Ca3Mg in Cmcm, -0.75% uniaxial strain along [001] / PET-OMat-S (machine-learned potential) / total energy per atom referenced to zero strain 0.099 meV atom⁻¹ / σ (uniaxial, tension positive) -0.116 GPa